{"formula": "parallel bilayer of CdI2-type ZnBr2 on SnSe2 with its upper layer shifted 5/12 of the cell's long diagonal from AbC CaB stacking", "case": "sites lettered from the bottom, anions in capitals, strained to a common lattice, AbC AbC is at 1/3", "xc": "r2SCAN+rVV10", "remark": "not checked against measurements", "E − E(AbC AbC) [meV per unit cell]": 7.50, "interlayer gap Δz between the interfacial atomic planes [Å]": 3.317, "dipole potential step (upper vacuum relative to lower vacuum) [mV]": 89.4}